Q: What does r²SCAN give for InGaO3 in P63/mmc?
A: The electron band mass is 0.22 m_e.